First-principles data

CuIn in C2/m, Hg substituting for In (next to 6 Cu and 6 In), 1 in 15 | r²SCAN | ΔE_sub: 0.1 eV
SrCaPb2Te4 in P2/m, No. 10, substitutional Bi impurity at the Pb site (Bi_Pb) (site 1 of 2), 1 of 8 replaced | r²SCAN | ΔE_sub: 1.7 eV
Pd4AuCu3 in P4/mmm, No. 123, substitutional Zn impurity at the Cu site (Zn_Cu) (site 2 of 3), 1 of 12 replaced | r²SCAN | ΔE_sub: -1.2 eV
WAl5 in P6322, No. 182, substitutional Ta impurity at the W site (Ta_W), 1 of 6 replaced | PBEsol | ΔE_sub: -0.3 eV
Ca3Pd8Au in R3m, No. 160, substitutional Cu impurity at the Au site (Cu_Au), 1 of 4 replaced | SG4 (remark: doubtful: it includes the strain energy of another functional's geometry) | ΔE_sub: 0.8 eV
HfTiAsP in P63mc, No. 186, substitutional Te impurity at the P site (Te_P), 1 of 8 replaced | r²SCAN-L | ΔE_sub: 2.3 eV
W2NiB2 in Immm, No. 71, substitutional S impurity at the B site (S_B), 1 of 14 replaced | HSE06 (remark: doubtful: it includes the strain energy of another functional's geometry) | ΔE_sub: 3.4 eV
Sc3C2 in P-3m1, No. 164, substitutional N impurity at the C site (N_C), 1 of 14 replaced | AM05 (remark: doubtful: it includes the strain energy of another functional's geometry) | ΔE_sub: -3.5 eV
Cu3PSe4 in I-42m, No. 121, substitutional As impurity at the P site (As_P), 1 of 4 replaced | r²SCAN+D3(BJ)-ATM | ΔE_sub: 0.2 eV
MgAg2GeS4 in Pmn21, No. 31, substitutional Sn impurity at the Ge site (Sn_Ge), 1 of 4 replaced | PET-OMat-S (machine-learned potential) | ΔE_sub: 0.0 eV
Sr3ZnPtO6 in R-3c, Cd substituting for Zn, 1 in 4 | MACE-MPA-0 (machine-learned potential) | ΔE_sub: 0.7 eV
Sn2Si2Ge3 in Cm, In substituting for Sn (site 2 of 4), 1 in 12 | mBEEF (remark: doubtful: it includes the strain energy of another functional's geometry) | ΔE_sub: 0.3 eV
L10 NiFe in P4/mmm, No. 123, substitutional Ir impurity at the Fe site (Ir_Fe), 1 of 16 replaced | PET-OMat-S (machine-learned potential) | ΔE_sub: -0.1 eV
Sc4RhPd3 in P4/mmm, No. 123, substitutional In impurity at the Pd site (In_Pd) (next to 6 Pd and 8 Sc), 1 of 12 replaced | MACE-MPA-0 (machine-learned potential) | ΔE_sub: 1.2 eV
Hg2Mo2O7 in P2/c, No. 13, substitutional vanadium impurity at the Mo site, 1 of 8 replaced | PET-MAD-S 1.6 (machine-learned potential) | ΔE_sub: -0.1 eV
LaIr4B4 in P42/n, No. 86, substitutional P impurity at the B site (P_B), 1 of 16 replaced | HSE06 | ΔE_sub: 0.5 eV